| Compound | Case | Functional | Remark | Total energy gain from adding 2 free Cl atoms, charge state +1 throughout [eV] | Total energy gain from adding 2 free Cl atoms, charge state 0 throughout [eV] |
|---|---|---|---|---|---|
| V_O + 2 Cl near the a-HfO2/a-In2O3 interface | a-In2O3 side of interface 1, d = 0.6 Å | DFT (r2SCAN) | one site in one model; includes a wider rearrangement of the stack; not checked against measurements | 3.55 | 4.36 |